Calculated properties

Within r2SCAN+rVV10 with HSE06 band edges, rhombohedral RbYS₂ (0001) with a cubic GaAs (111)B overlayer is found to have a valence band lineup (GaAs measured from RbYS₂) of 2.09 eV and a conduction band lineup (GaAs measured from RbYS₂) of 0.177 eV.
Pm-3n Nb3Au(111) on I4/mcm SrS2(100) was studied in r2SCAN+rVV10, where its shortest distance across the interface equals 2.39 Å and its interfacial dipole energy equals 0.496 eV.